{"formula": "ErIrSn intermetallic", "sg": "P-62m", "xc": "r2SCAN meta-GGA", "interband contribution to ε2 at 0.5 eV": 60, "interband contribution to ε2 at 0.75 eV": 26, "interband contribution to ε2 at 1 eV": 16, "interband contribution to ε2 at 1.25 eV": 15, "interband contribution to ε2 at 1.5 eV": 15, "interband contribution to ε2 at 2 eV": 12}
{"formula": "SrZnBi2 intermetallic", "sg": "Pnma", "xc": "r2SCAN+rVV10", "theoretical band-gap energy [eV]": 0.0}
{"formula": "rubidium silver cobalt chloride RbAgCoCl4", "sg": "P21/m", "xc": "r2SCAN+U+rVV10", "volume per atom [Å³/atom]": 26}
{"formula": "ScFeGa intermetallic", "sg": "Imma", "xc": "r2SCAN meta-GGA", "smallest iron–iron separation d_min [Å]": 2.53, "minimum Fe–Ga interatomic distance [Å]": 2.55, "minimum Sc–Fe interatomic distance [Å]": 2.92}
{"formula": "RhIr5 intermetallic", "sg": "Cmmm", "xc": "r2SCAN meta-GGA", "reflectivity at 450 nm [%]": 77, "reflectivity at 550 nm [%]": 75, "reflectivity at 633 nm [%]": 75, "reflectivity at 650 nm [%]": 75}
{"formula": "Ca2Ni2In intermetallic", "sg": "Immm", "xc": "r2SCAN meta-GGA", "B0 [GPa]": 63}
{"formula": "calcium rhenium bromide CaReBr6", "sg": "R-3", "xc": "r2SCAN+rVV10", "formation energy from the elements [eV atom⁻¹]": -1.1}
{"formula": "BaRh2Zn5", "sg": "Immm", "xc": "r2SCAN meta-GGA", "ωp [eV]": 4.31, "√⟨v_F²⟩ [×10⁵ m/s]": 5.91, "λ × ρ0 [×10⁻¹⁶ Ω m²]": 16.9, "minimum plasma frequency [eV]": 3.42, "highest plasma frequency ωp in any direction [eV]": 5.06, "best-axis ρλ [×10⁻¹⁶ Ω m²]": 12.4}